Calculated properties

When a 2D form of trigonal ZnPbSeTe (#156) (1 layer) is calculated with SOGGA, the electron band mass is 0.18 mₑ.
We ran r2SCAN meta-GGA on a (100) film of KCuO2 (about 9 Å thick, with Cs for the outermost K) and found that its ionization potential is 3.36 eV.
When N substituting for O in MoOCl3 (C2) (1 in 6) is calculated with vdW-DF-cx (remark: doubtful: it includes the strain energy of another functional's geometry), the substitution energy is 2.39 eV.
We ran DFT (PBEsol) on Au5Sn2Sb2 (C2/m) and found that its formation energy is -0.03 eV/atom.